Calculated properties

Task: estimate the PBEsol on r²SCAN geometries result for substitutional boron on an titanium site in a-Ti42Si8N50 (mean over sites) (remark: not checked against measurements; a learned potential made the glass; some hops differ from the host atom's; only 2 sites gave a value; sites were chosen for an easy hop of the host's atom).
Answer: binding energy to a neighboring Ti vacancy (positive = attractive) 0.29 eV and ΔE_a vs Ti self-diffusion, vacancy hop (barrier difference − binding) -0.76 eV

Q: What does optB88-vdW//rev-vdW-DF2 give for the reaction CH2C(CH)NH2* → CH2C(CH)NH* + H* on Al/Cu-terminated θ-CuAl2(101) (remark: not checked against measurements; the surface itself rearranges; a pose that displaces a surface atom is lower)?
A: The reaction energy at infinite separation of the adsorbed species is -0.06 eV.

Task: estimate the rev-vdW-DF2 result for the (10-11) face of ruthenium with one zirconium atom incorporated substitutionally in its first atomic layer (remark: this method missed its lab check on pure metals).
Answer: formation energy of substitutional Zr on the Ru site (referenced to the elemental solids) -1.88 eV and segregation energy relative to the equivalent site 4.4 Å below the surface (negative if this site is favored) -1.45 eV

Task: estimate the ωB97M-V/SMD//B3LYP-D4 with 12 explicit outer waters and a learned potential's vibrations result for the aqueous conversion of [Ta(C7H4O3)(OH)3(H2O)] (octahedral, singlet, ligand bound by 1 carboxyl O and 1 phenolic O) to [Ta(C7H5O3)(OH)4(H2O)] (octahedral, singlet, ligand bound by 1 carboxyl O, protonated at phenolic O) (balanced by liquid water; ligand, in any protonation state: salicylate) (remark: not checked against measurements; unsure by about 10 kJ/mol).
Answer: standard Gibbs energy difference (products − reactants) at 25 °C 17.0 kJ/mol

Task: estimate the ωB97X-D3(BJ) result for the gas-phase ligand exchange Ti(N(CH3)2)2Cl2 + Al(CH3)3 → Ti(N(CH3)2)(CH3)Cl2 + Al(N(CH3)2)(CH3)2.
Answer: d(Ti–C) of the new bond in the first product 2.05 Å, Mayer bond order (MBO) of the newly formed Ti–C bond in the first product 1.16, Ti Hirshfeld charge (first product) 0.47 e, newly formed Al–N bond distance in product 2 1.78 Å, Mayer bond order between the newly bonded Al and N atoms in the second product 1.14 and partial atomic charge of aluminum in the second product (Hirshfeld method) 0.57 e

Q: What does rev-vdW-DF2 give for the band of the umbrella of CH3 bonded to N (3 modes per cell) at the reacting site after the step Si-H* + Hf(NEtMe)4 → Si-Hf(NEtMe)3* + HNEtMe on H-terminated Si0.5Ge0.5(100)-(2×1) (one H per dimer atom) (1.2 nm² cell) (remark: one random arrangement of the alloy; the product may have lower forms)?
A: The intensity-weighted ⟨ν̃_harm⟩ is 1398 cm^-1.

Task: estimate the r²SCAN result for an Ir-on-Ce substitution in fluorite CeO2 (remark: this charge state isn't settled).
Answer: Q_Bader(Ir), q = 0 1.81 e, Q_Bader(Ir), q = -1 1.56 e and Q_Bader(Ir), q = -3 0.87 e

Q: What does optB88-vdW//rev-vdW-DF2 give for the reaction Si2Cl6* → SiCl2SiCl3* + Cl* on Si-terminated NbSi2(10-12) precovered with 5.2 I per nm² (1.53 nm² cell) (remark: the same calculation in rev-vdW-DF2 missed its lab check on clean surfaces' barriers; DFT didn't follow the whole path; it binds differently on the clean surface)?
A: The ΔE_a,app (covered − clean), with gas-phase reference states is 0.76 eV.